PET-OMat-S (machine-learned potential) gives FeMnNi [I4mm] (remark: not the ground state) a B_0 of 101 GPa. DFT (PBE) predicts that Mg2HgSn2S5 [I4/mmm] has a density of 4.940 g/cm3, a mean nearest-neighbour distance of 2.639 Å, an a of 3.914 Å, a lattice constant c of 28.39 Å and a mean distance d_avg of the 6 nearest atoms from the Hg site of 2.933 Å. PBE+U gives Sr2RhMnO6 [P-3m1, trigonal] an a of 5.573 Å and a lattice constant c of 13.89 Å. SCAN gives LaHfPt2 [Amm2] (remark: doubtful: it includes the strain energy of another functional's geometry) a formation energy from the elements of -1.20 eV per atom. DFT (LDA) gives Cu2SnWO6 [R-3, rhombohedral] (remark: doubtful: it includes the strain energy of another functional's geometry) a formation energy from the elements of -1.69 eV per atom. DFT (PBEsol) gives HfTiO4 [Pmc21] (+0.75% biaxial strain in the (100) plane) a mean atomic volume of 18.5 Å^3/atom. DFT (PBEsol) predicts that Ti4Al2CN [P-3m1, trigonal] (at 2.5 GPa) has a calculated E_gap of 0.00 eV. DFT (PBEsol) gives Mg2AsTe2 [P63/mmc, hexagonal] (at 3 GPa) a mean atomic volume of 23.2 Å^3/atom.